Relaxed structures from a DFT study of the reaction Si-H* + Sn(NMe2)4 → Si-Sn(NMe2)3* + HNMe2 (ligand exchange on a hydrogen-ended surface) on Si0.5Ge0.5(100)-(2×1), with one H on each dimer atom

They can include metastable forms and reference structures, such as a clean host or a free molecule. Learned potentials proposed many of the starting structures, and made any amorphous part.

A slab (C6Ge28H41N3Si28Sn), relaxed in r2SCAN+rVV10 with the first 32 atoms held:
107
Lattice="11.0667 0 0 0 11.0667 0 0 0 30" pbc="T T F"
H 3.598 0.842 6.015
H 9.121 0.841 6.006
H 4.704 1.916 6.021
H 10.257 1.954 6.036
H 0.807 3.582 6.037
H 6.372 3.599 6.017
H 1.93 4.685 6.029
H 7.483 4.721 6.046
H 9.133 6.326 6.044
H 3.584 6.371 6
H 4.724 7.488 6.036
H 10.237 7.505 6.044
H 0.831 9.102 6.049
H 6.342 9.119 6.042
H 1.928 10.234 6.017
H 7.467 10.225 6.018
Ge 2.767 0 6.959
Ge 8.3 0 6.959
Si 0 2.767 6.959
Ge 5.533 2.767 6.959
Ge 2.767 5.533 6.959
Si 8.3 5.533 6.959
Si 0 8.3 6.959
Si 5.533 8.3 6.959
Si 1.383 1.383 8.343
Ge 6.917 1.383 8.343
Si 4.15 4.15 8.343
Ge 9.683 4.15 8.343
Si 1.383 6.917 8.343
Si 6.917 6.917 8.343
Ge 4.15 9.683 8.343
Ge 9.683 9.683 8.343
Si 2.721 2.81 9.676
Si 0.049 5.516 9.705
Ge 5.535 5.531 9.724
Ge 2.752 8.273 9.738
Si 8.26 8.299 9.69
Si 5.552 11.045 9.711
Ge 11.065 0.049 9.761
Ge 8.332 2.742 9.785
Ge 4.122 1.386 10.974
Ge 9.666 6.9 10.998
Si 1.393 9.695 11.049
Si 1.365 4.136 11.141
Si 6.94 4.164 11.066
Si 9.721 1.413 11.228
Ge 4.149 6.907 11.222
Ge 6.905 9.661 11.166
Si 2.777 11.047 12.33
Ge 5.53 2.779 12.358
Si 8.292 5.536 12.375
Ge 11.05 8.33 12.373
Ge 8.345 0 12.613
Si 0.038 2.784 12.591
Ge 2.716 5.491 12.643
Si 5.529 8.289 12.625
Si 1.474 1.286 13.782
Si 6.972 6.824 13.833
Si 4.082 9.758 13.814
Ge 6.84 1.439 13.903
Ge 9.637 4.249 13.908
Si 9.774 9.631 13.906
Ge 4.222 4.064 13.963
Ge 1.266 6.998 13.962
Si 0.511 10.629 15.048
Si 5.03 0.421 15.068
Ge 3.292 2.115 15.111
Si 6.065 5.062 15.123
Ge 8.75 7.82 15.096
Ge 2.259 8.904 15.124
Ge 7.774 3.299 15.174
Si 10.493 6.099 15.214
H 0.187 0.042 16.424
H 5.372 0.016 16.464
H 5.703 5.489 16.508
H 8.292 8.185 16.516
H 2.891 2.318 16.571
H 8.186 2.908 16.597
H 2.656 8.584 16.576
H 2.783 4.671 17.024
H 10.746 8.863 17.105
H 1.582 3.546 17.692
H 7.871 5.509 17.824
Sn 10.806 5.9 17.807
C 2.271 4.354 17.952
H 3.045 6.893 18.136
C 10.611 8.916 18.189
H 9.839 9.676 18.38
H 3.041 3.929 18.611
H 7.515 3.963 18.6
N 9.552 4.497 18.578
N 1.563 5.424 18.613
H 0.49 9.295 18.615
C 8.152 4.856 18.655
N 10.215 7.632 18.703
C 2.445 6.513 18.981
H 1.874 7.346 19.394
H 9.464 2.66 19.588
H 11.044 3.465 19.633
H 7.893 5.386 19.588
C 9.967 3.634 19.663
H 3.151 6.174 19.751
C 10.035 7.621 20.138
H 9.225 8.305 20.428
H 9.763 6.621 20.482
H 9.725 4.051 20.655
H 10.938 7.932 20.691

A slab (C8Ge28H48N4Si28Sn), relaxed in r2SCAN+rVV10 with the first 32 atoms held:
117
Lattice="11.0667 0 0 0 11.0667 0 0 0 30" pbc="T T F"
H 3.598 0.842 6.015
H 9.121 0.841 6.005
H 4.704 1.916 6.021
H 10.257 1.954 6.036
H 0.807 3.582 6.037
H 6.372 3.599 6.016
H 1.93 4.685 6.029
H 7.483 4.721 6.046
H 9.133 6.326 6.044
H 3.584 6.371 6
H 4.724 7.489 6.036
H 10.237 7.505 6.044
H 0.831 9.102 6.049
H 6.342 9.119 6.042
H 1.928 10.234 6.016
H 7.467 10.225 6.018
Ge 2.767 0 6.959
Ge 8.3 0 6.959
Si 0 2.767 6.959
Ge 5.533 2.767 6.959
Ge 2.767 5.533 6.959
Si 8.3 5.533 6.959
Si 0 8.3 6.959
Si 5.533 8.3 6.959
Si 1.383 1.383 8.343
Ge 6.917 1.383 8.343
Si 4.15 4.15 8.343
Ge 9.683 4.15 8.343
Si 1.383 6.917 8.343
Si 6.917 6.917 8.343
Ge 4.15 9.683 8.343
Ge 9.683 9.683 8.343
Si 2.727 2.807 9.674
Si 0.05 5.512 9.702
Ge 5.533 5.531 9.721
Ge 2.752 8.28 9.742
Si 8.259 8.306 9.687
Si 5.551 11.047 9.715
Ge 11.061 0.044 9.76
Ge 8.333 2.738 9.787
Ge 4.122 1.387 10.985
Ge 9.666 6.903 10.983
Si 1.366 4.124 11.132
Si 6.933 4.16 11.06
Si 1.389 9.701 11.057
Si 9.71 1.392 11.233
Ge 4.165 6.922 11.218
Ge 6.913 9.672 11.171
Si 8.277 5.549 12.348
Si 2.762 11.064 12.346
Ge 5.545 2.767 12.373
Ge 11.05 8.322 12.37
Si 0.033 2.758 12.574
Ge 2.73 5.491 12.605
Si 5.543 8.312 12.632
Ge 8.342 11.056 12.659
Si 1.451 1.284 13.823
Ge 9.63 4.238 13.83
Si 6.992 6.846 13.839
Si 4.082 9.783 13.812
Ge 4.225 4.079 13.934
Ge 1.292 6.978 13.925
Si 9.787 9.6 13.934
Ge 6.829 1.437 13.968
Si 4.964 0.458 15.111
Ge 3.246 2.193 15.136
Si 6.054 5.091 15.101
Si 10.533 6.028 15.127
Ge 8.809 7.76 15.131
Ge 2.288 8.868 15.104
Si 0.527 10.579 15.082
Ge 7.776 3.355 15.156
H 5.251 0.018 16.507
H 5.71 5.504 16.494
H 10.867 5.595 16.516
H 2.738 8.525 16.533
H 0.197 10.964 16.488
H 2.828 2.551 16.571
H 8.207 3.089 16.606
H 8.383 8.096 16.57
H 7.814 10.367 16.741
H 9.072 0.53 16.982
H 7.365 0.954 17.174
H 0.153 2.167 17.342
C 8.111 0.169 17.355
H 10.756 7.905 17.621
H 2.097 0.449 17.949
H 0.949 9.099 17.982
C 10.924 2.023 18.396
C 0.383 8.267 18.401
H 9.847 2.188 18.462
H 1.089 7.449 18.603
H 6.638 9.46 18.717
N 8.178 10.928 18.762
C 1.632 0.473 18.949
N 0.209 0.705 18.87
H 0.355 2.811 18.981
H 6.123 0.026 19.168
C 6.942 10.366 19.266
H 1.846 10.588 19.438
H 2.138 1.265 19.521
H 9.264 7.16 19.491
N 10.782 8.663 19.622
Sn 9.927 10.51 19.691
C 10.008 7.573 20.193
H 7.038 10.107 20.323
H 10.677 6.75 20.477
H 9.481 7.904 21.09
H 7.984 1.104 21.274
N 9.425 10.69 21.652
C 8.681 0.8 22.057
H 9.33 1.661 22.287
H 10.992 9.446 22.291
C 10.408 10.298 22.644
H 0.043 0.043 22.896
H 8.096 0.584 22.962
H 9.907 10.001 23.575

A slab (C8Ge28H48N4Si28Sn), relaxed in r2SCAN+rVV10 with the first 32 atoms held:
117
Lattice="11.0667 0 0 0 11.0667 0 0 0 30" pbc="T T F"
H 3.598 0.842 6.015
H 9.121 0.841 6.005
H 4.704 1.916 6.021
H 10.257 1.954 6.036
H 0.807 3.582 6.037
H 6.372 3.599 6.016
H 1.93 4.685 6.029
H 7.483 4.721 6.046
H 9.133 6.326 6.044
H 3.584 6.371 6
H 4.724 7.489 6.036
H 10.237 7.505 6.044
H 0.831 9.102 6.049
H 6.342 9.119 6.042
H 1.928 10.234 6.016
H 7.467 10.225 6.018
Ge 2.767 0 6.959
Ge 8.3 0 6.959
Si 0 2.767 6.959
Ge 5.533 2.767 6.959
Ge 2.767 5.533 6.959
Si 8.3 5.533 6.959
Si 0 8.3 6.959
Si 5.533 8.3 6.959
Si 1.383 1.383 8.343
Ge 6.917 1.383 8.343
Si 4.15 4.15 8.343
Ge 9.683 4.15 8.343
Si 1.383 6.917 8.343
Si 6.917 6.917 8.343
Ge 4.15 9.683 8.343
Ge 9.683 9.683 8.343
Si 2.725 2.808 9.675
Si 0.049 5.513 9.703
Ge 5.532 5.533 9.723
Ge 2.756 8.276 9.74
Si 8.259 8.303 9.688
Si 5.55 11.044 9.713
Ge 11.064 0.046 9.761
Ge 8.331 2.744 9.786
Ge 4.12 1.383 10.981
Ge 9.665 6.9 10.988
Si 1.369 4.132 11.135
Si 6.933 4.164 11.063
Si 1.398 9.698 11.051
Si 9.715 1.403 11.226
Ge 4.16 6.917 11.224
Ge 6.904 9.662 11.169
Si 2.768 11.057 12.348
Ge 5.536 2.768 12.363
Si 8.274 5.55 12.362
Ge 11.062 8.319 12.362
Si 0.037 2.771 12.576
Ge 2.728 5.492 12.625
Si 5.534 8.301 12.644
Ge 8.339 11.06 12.626
Si 1.46 1.291 13.811
Ge 9.634 4.246 13.848
Si 4.08 9.778 13.83
Ge 6.832 1.43 13.933
Ge 4.226 4.066 13.944
Si 6.981 6.837 13.861
Ge 1.285 6.987 13.948
Si 9.784 9.613 13.891
Si 4.995 0.45 15.11
Ge 3.257 2.169 15.141
Si 6.065 5.05 15.112
Si 10.505 6.062 15.143
Ge 8.795 7.807 15.111
Ge 2.26 8.897 15.122
Si 0.501 10.603 15.058
Ge 7.789 3.316 15.152
H 5.341 0.021 16.498
H 2.298 5.235 16.478
H 5.703 5.396 16.516
H 10.812 5.663 16.549
H 8.399 8.226 16.534
H 0.153 11.015 16.452
H 2.829 2.504 16.573
H 8.217 2.988 16.592
H 2.664 8.603 16.576
H 3.674 6.254 16.918
H 5.793 7.688 17.144
C 2.823 5.705 17.325
H 7.725 5.95 17.439
H 2.121 6.437 17.763
H 4.905 2.519 17.859
H 1.506 3.549 18.079
H 6.612 2.127 18.164
C 5.75 7.668 18.248
N 3.257 4.69 18.255
C 7.519 6.038 18.52
H 4.729 7.921 18.543
C 5.617 2.218 18.63
H 6.408 8.474 18.606
N 6.151 6.398 18.804
C 2.134 3.996 18.862
H 8.21 6.797 18.915
H 5.331 1.214 18.976
H 7.77 5.078 18.979
H 2.487 3.187 19.505
H 1.484 4.656 19.46
Sn 4.849 5.012 19.495
N 5.598 3.161 19.725
H 7.591 2.834 20.401
C 6.552 2.857 20.769
H 6.344 1.869 21.202
H 5.14 7.525 21.153
N 4.463 5.563 21.413
H 6.487 3.596 21.57
H 3.426 7.423 21.621
C 4.421 6.968 21.757
H 3.623 3.711 21.914
H 2.492 5.069 22.088
C 3.545 4.763 22.196
H 4.698 7.106 22.811
H 3.796 4.84 23.263

A slab (C8Ge28H48N4Si28Sn), relaxed in r2SCAN+rVV10 with the first 32 atoms held:
117
Lattice="11.0667 0 0 0 11.0667 0 0 0 30" pbc="T T F"
H 3.598 0.842 6.015
H 9.121 0.841 6.005
H 4.704 1.916 6.021
H 10.257 1.954 6.036
H 0.807 3.582 6.037
H 6.372 3.599 6.016
H 1.93 4.685 6.029
H 7.483 4.721 6.046
H 9.133 6.326 6.044
H 3.584 6.371 6
H 4.724 7.489 6.036
H 10.237 7.505 6.044
H 0.831 9.102 6.049
H 6.342 9.119 6.042
H 1.928 10.234 6.016
H 7.467 10.225 6.018
Ge 2.767 0 6.959
Ge 8.3 0 6.959
Si 0 2.767 6.959
Ge 5.533 2.767 6.959
Ge 2.767 5.533 6.959
Si 8.3 5.533 6.959
Si 0 8.3 6.959
Si 5.533 8.3 6.959
Si 1.383 1.383 8.343
Ge 6.917 1.383 8.343
Si 4.15 4.15 8.343
Ge 9.683 4.15 8.343
Si 1.383 6.917 8.343
Si 6.917 6.917 8.343
Ge 4.15 9.683 8.343
Ge 9.683 9.683 8.343
Si 2.723 2.808 9.674
Si 0.052 5.513 9.705
Ge 5.534 5.533 9.721
Ge 2.754 8.277 9.741
Si 8.259 8.3 9.688
Si 5.55 11.047 9.715
Ge 11.064 0.048 9.759
Ge 8.332 2.741 9.787
Ge 4.116 1.386 10.982
Ge 9.666 6.898 10.989
Si 1.371 4.13 11.139
Si 6.934 4.163 11.062
Si 1.394 9.703 11.051
Si 9.717 1.402 11.229
Ge 4.161 6.915 11.221
Ge 6.906 9.662 11.167
Si 2.77 11.055 12.349
Ge 5.527 2.781 12.363
Si 8.286 5.536 12.362
Ge 11.051 8.33 12.36
Si 0.04 2.768 12.583
Ge 2.731 5.492 12.625
Si 5.537 8.299 12.638
Ge 8.342 11.057 12.625
Si 1.461 1.284 13.815
Si 6.99 6.831 13.841
Si 4.081 9.77 13.83
Ge 6.827 1.433 13.91
Ge 9.643 4.239 13.87
Ge 1.285 6.996 13.924
Si 9.779 9.615 13.911
Ge 4.228 4.076 13.968
Si 5.005 0.446 15.097
Ge 3.264 2.157 15.142
Si 6.087 5.065 15.121
Si 10.524 6.076 15.136
Ge 8.789 7.791 15.113
Ge 2.264 8.883 15.121
Si 0.509 10.597 15.07
Ge 7.782 3.299 15.151
H 3.213 5.861 16.422
H 5.363 0.036 16.487
H 5.777 5.479 16.522
H 10.882 5.741 16.544
H 8.346 8.154 16.54
H 0.167 11.023 16.461
H 2.832 2.452 16.587
H 8.157 2.908 16.588
H 2.654 8.543 16.564
H 1.85 4.838 16.896
H 10.795 3.408 17.133
C 2.719 5.375 17.28
H 8.892 5.136 17.52
H 3.433 4.632 17.674
H 0.594 8.529 17.882
H 4.066 7.527 18.033
C 10.88 3.411 18.234
N 2.328 6.372 18.248
H 9.948 8.833 18.249
H 0.842 3.142 18.487
H 10.226 2.607 18.605
C 9.139 5.054 18.593
C 10.964 8.804 18.677
N 10.514 4.678 18.82
C 3.478 7.045 18.826
H 8.453 4.309 19.021
H 0.142 9.827 18.996
H 8.921 6.021 19.053
H 4.158 6.363 19.363
Sn 0.767 6.039 19.521
H 3.155 7.825 19.52
N 0.012 7.883 19.785
H 9.109 8.159 20.549
C 10.164 8.169 20.869
H 0.515 3.507 21.159
H 10.364 9.166 21.287
N 1.195 5.469 21.425
H 2.251 3.609 21.54
C 1.261 4.056 21.736
H 10.285 7.438 21.671
H 2.06 7.313 21.921
H 3.194 5.949 22.026
C 2.147 6.256 22.183
H 1.042 3.897 22.8
H 1.94 6.162 23.257

A slab (C6Ge28H41N3Si28Sn), relaxed in r2SCAN+rVV10 with the first 32 atoms held:
107
Lattice="11.0667 0 0 0 11.0667 0 0 0 30" pbc="T T F"
H 3.598 0.842 6.015
H 9.121 0.841 6.006
H 4.704 1.916 6.021
H 10.257 1.954 6.036
H 0.807 3.582 6.037
H 6.372 3.599 6.017
H 1.93 4.685 6.029
H 7.483 4.721 6.046
H 9.133 6.326 6.044
H 3.584 6.371 6
H 4.724 7.488 6.036
H 10.237 7.505 6.044
H 0.831 9.102 6.049
H 6.342 9.119 6.042
H 1.928 10.234 6.017
H 7.467 10.225 6.018
Ge 2.767 0 6.959
Ge 8.3 0 6.959
Si 0 2.767 6.959
Ge 5.533 2.767 6.959
Ge 2.767 5.533 6.959
Si 8.3 5.533 6.959
Si 0 8.3 6.959
Si 5.533 8.3 6.959
Si 1.383 1.383 8.343
Ge 6.917 1.383 8.343
Si 4.15 4.15 8.343
Ge 9.683 4.15 8.343
Si 1.383 6.917 8.343
Si 6.917 6.917 8.343
Ge 4.15 9.683 8.343
Ge 9.683 9.683 8.343
Si 2.721 2.81 9.676
Si 0.049 5.517 9.705
Ge 5.535 5.531 9.724
Ge 2.752 8.273 9.738
Si 8.26 8.299 9.69
Si 5.552 11.045 9.711
Ge 11.065 0.049 9.761
Ge 8.332 2.743 9.785
Ge 4.122 1.386 10.973
Ge 9.666 6.899 10.998
Si 1.393 9.695 11.049
Si 1.365 4.136 11.141
Si 6.94 4.164 11.066
Si 9.721 1.413 11.228
Ge 4.149 6.908 11.222
Ge 6.905 9.662 11.166
Si 2.778 11.047 12.331
Ge 5.53 2.779 12.358
Si 8.292 5.536 12.375
Ge 11.049 8.331 12.373
Ge 8.345 0 12.614
Si 0.038 2.784 12.591
Ge 2.716 5.492 12.643
Si 5.53 8.289 12.626
Si 1.473 1.287 13.782
Si 6.973 6.824 13.833
Si 4.082 9.759 13.816
Ge 6.839 1.44 13.902
Ge 9.638 4.249 13.909
Si 9.773 9.631 13.906
Ge 4.222 4.064 13.963
Ge 1.266 6.998 13.961
Si 0.509 10.63 15.048
Si 5.03 0.423 15.07
Ge 3.29 2.117 15.113
Si 6.065 5.062 15.123
Ge 8.75 7.819 15.097
Ge 2.258 8.904 15.124
Ge 7.773 3.299 15.174
Si 10.496 6.099 15.214
H 0.185 0.042 16.423
H 5.375 0.016 16.465
H 5.704 5.488 16.508
H 8.29 8.184 16.515
H 2.884 2.327 16.571
H 8.184 2.906 16.597
H 2.654 8.585 16.576
H 2.808 4.632 17.084
H 10.717 8.868 17.101
H 1.6 3.529 17.774
H 7.888 5.487 17.802
Sn 10.821 5.899 17.805
C 2.286 4.345 18.015
H 3.061 6.881 18.1
C 10.599 8.917 18.186
H 9.822 9.668 18.392
H 7.533 3.958 18.611
N 9.57 4.487 18.571
C 8.171 4.852 18.646
N 1.573 5.438 18.631
H 0.48 9.305 18.599
H 3.049 3.944 18.696
N 10.224 7.627 18.704
C 2.457 6.54 18.957
H 1.887 7.393 19.332
H 9.463 2.677 19.625
H 11.056 3.457 19.638
H 7.915 5.401 19.569
C 9.982 3.644 19.673
H 3.158 6.233 19.745
C 10.069 7.613 20.142
H 9.257 8.288 20.447
H 9.814 6.61 20.49
H 9.757 4.085 20.659
H 10.978 7.933 20.679
